DFT results

Crystal & System & Theory & Zero phonon line (hole capture at charge +1) [eV] & Relaxation energy (hole capture at charge +1) [eV] & Mean phonon energy (hole capture at charge +1) [meV] & Lower bound on the Huang Rhys factor (hole capture at charge +1) & Classical barrier to nonradiative capture (hole capture at charge +1) [eV] & Emission peak if radiative (hole capture at charge +1) [eV] \\
\hline
fluorite calcium difluoride & hafnium dopant on a calcium site (Hf_Ca) & DFT-HSE06 & 6.99 & 1.65 & 56 & 29.7 & 4.32 & 5.34 \\